First-principles data

Q: What does r2SCAN meta-GGA give for an O vacancy (charge +1; the missing O was bonded to 4 Zn; nearest metals Zn at 1.6 Å, Zn at 2.1 Å, Zn at 2.7 Å, Zn at 2.7 Å and Ga at 3.2 Å) in amorphous Ga-Zn mixed oxide with a molar Ga-to-Zn ratio of 1:5 (remark: not checked against measurements; a learned potential made the glass; this form is never the stable one in HSE06)?
A: The rms width of the whole ESR spectrum from In, Ga and H hyperfine coupling is 1.3 mT, the standard deviation of the full EPR spectrum due to In, Ga and H hyperfine splittings excluding the largest-contributing nucleus is 0.6 mT and the participation ratio (PR) of the spin density as a fraction of a roughly 150-atom cell is 0.061.

Task: estimate the r2SCAN meta-GGA result for RuAl (Pm-3m) (shear plane (110), shear direction [001], remaining stresses zero) (remark: run without spin, though a magnetic state lies lower at the highest stress).
Answer: interatomic distance of the most elongated Ru-Al neighbor pair at 17.5% applied shear strain 2.863 Å

Q: What does ωB97M-V/SMD//B3LYP-D4 give for the third transition state in the aqueous cleavage of the Si-N bond of Si(NH2)3-NHCH3 (a cluster model of SiCN) by acid hydrolysis with H3O⁺ (3 further explicit waters, etchant at 1 mol/L, associative path; at this point: Si-N breaks)?
A: The WBI of the Si–N bond to the leaving group is 0.09, the charge of the central Si in Knizia's intrinsic atomic orbital scheme is 1.82 e and the IAO charge on the leaving N is -0.69 e.

Task: estimate the r²SCAN on r²SCAN+rVV10 geometries result for the adsorbed product of the step O-H* + O-Mg(C5H5)* → (O)2Mg* + CpH (earlier: MgCp2 binds at O-H and loses Cp as CpH) on amorphous SiO2 with 4.1 OH per nm² (coverage 0.69 per nm²) (remark: one small patch, and a learned potential made the glass; the surface is metastable, as it has a lower form; the product may have lower forms).
Answer: change in vacuum level on adsorption (after minus before) -0.75 eV

Task: estimate the DFT (PBEsol) result for the band of the bend of SiH bonded to three Si (2 modes per cell) at the reacting site after the step SiH2CH3* → SiH* + CH4(g) (at two bonded surface atoms (Si-SiH2CH3 and Si-H)) on Si(110) slab with H atoms on the remaining surface sites (slab model with a cell area of 1.3 nm²) (remark: not checked against measurements; the product may have lower forms).
Answer: infrared intensity I⊥ (per cell, field perpendicular to the surface plane) 2.1 km/mol

Q: What does scalar-relativistic PBE0 give for an isolated pair of neutral B and Na atoms (lowest electronic state found, relative to the separate atoms) (remark: not checked against measurements)?
A: The pair potential V(r) at r = 1.2 Å is 8.699 eV, the pair potential V(r) at r = 1.3 Å is 6.304 eV, the pair potential V(r) at r = 1.4 Å is 4.468 eV, the pair potential V(r) at r = 1.5 Å is 3.046 eV, the pair potential V(r) at r = 1.6 Å is 1.959 eV and the pair potential V(r) at r = 1.8 Å is 0.565 eV.

Q: What does r²SCAN + T-matrix and Boltzmann transport give for an Y_Si center in beta-Si3N4 (defects of charge -1 at 1×10²⁰ cm⁻³, no scattering by free electrons or holes, mean over crystal directions) (remark: this method missed its lab check on dopants that give free carriers; the defect's scattering is probably a little low; this method makes the pure crystal's conductivity far too high)?
A: The lattice thermal conductivity at room temperature with defect scattering from force-constant changes only is 68.1 W/m·K.

Task: estimate the r²SCAN ΔSCF on r²SCAN+rVV10 geometries result for an In atom (bonded to 2 C and N, and to O of the surface) of intact adsorbed (3-dimethylaminopropyl)dimethylindium on bare a-InGaZnO4 (adsorption density 0.86 nm⁻²) (remark: its lab check passed, but had no case like this; one small patch, and a learned potential made the glass; partly dissociated, with a bond stretched by over 18%; its calibration, in a metal, may not carry over; at best metastable, as a reacted form is lower).
Answer: indium 3d5/2 ionisation energy referred to the adsorbate-free surface's vacuum level after calibration against a single measured line 450.80 eV

Q: What does r2SCAN meta-GGA give for TiN (Fm-3m) (in tension along [110], other stresses relaxed)?
A: The ε_trans along [001] at ε_axial = +1% is -0.1 %, the ε_trans along [001] at ε_axial = +2.5% is -0.4 %, the ε_trans along [001] at ε_axial = +5% is -0.8 %, the ε_trans along [001] at ε_axial = +7.5% is -1.3 %, the ε_trans along [001] at ε_axial = +10% is -1.8 % and the ε_trans along [001] at ε_axial = +12.5% is -2.3 %.

Task: estimate the r²SCAN+rVV10 on r²SCAN geometries result for a single Cu atom inserted into the a-Si:H network at 10 at.% H (q = 0, mean over supercells) (remark: not checked against measurements; a learned potential made the glass; charge or spin leaves the guest in some cells; a saddle is unconfirmed).
Answer: diffusion barrier for 10 Å of travel starting at the global-minimum site 1.27 eV

Q: What does r²SCAN+rVV10//rev-vdW-DF2 give for the reaction CH3CH2CH2CH3* → CH3CH2CH2CH2* + H* on Si-terminated CoSi2(111) (remark: not checked against measurements)?
A: The energy of reaction with all species adsorbed separately is -0.28 eV.

Q: What does harmonic transition-state theory on r²SCAN+rVV10//rev-vdW-DF2 give for the decomposition of adsorbed Al(acac) to adsorbed Al and adsorbed acac on the (111) surface of molybdenum (acac: acetylacetonate) (remark: the same calculation in rev-vdW-DF2 missed its lab check on barriers; DFT didn't follow the whole path)?
A: The 200 °C forward rate constant, log10(k/s⁻¹) is 3.2, the 300 °C forward rate constant, log10(k/s⁻¹) is 5.0, the 400 °C forward rate constant, log10(k/s⁻¹) is 6.2 and the log10 of the reverse reaction rate per site in s⁻¹ at unit coverages and 300 °C is 3.1.

Q: What does HSE06 hybrid DFT give for interstitial O in ScAl7N8 (Cm) (an ordered alloy) (remark: a lower state may be missing; a charge may not be stable; the carriers may be the host's own; this method missed its lab check)?
A: The highest thermodynamically stable charge state is 2 e.

Q: What does r²SCAN-D4//ωB97X-D3(BJ) give for the gas-phase dissociation SiF2(NHMe) → SiF(NHMe) + F (remark: not checked against measurements)?
A: The bond dissociation energy (BDE) at 0 K is 4.74 eV.

Q: What does r2SCAN meta-GGA give for Al substituting for Ti at the coincidence interface of C54 TiSi2(001) with Ta-terminated WC-type TaN(0001) (one solute atom per 1.38 nm², matched at 7:19 surface cells, rotated by 4.2°, TaN strained by -1.2% and -1.8%, with a the shortest axis and c the longest) (remark: not checked against measurements; an idealized interface, with no sites tried inside the TaN; the host has moments that may be an artifact)?
A: The E_seg,min (from a substitutional site in bulk TiSi2, negative if bound) is -1.93 eV.

Q: What does ωB97M-V//ωB97X-D3(BJ) give for gaseous InCl2(OPh) (name: dichloro(phenoxo)indium)?
A: The ΔE for cation relaxation from the neutral equilibrium structure is -0.54 eV and the E(anion, optimized) − E(anion, neutral geometry) is -1.43 eV.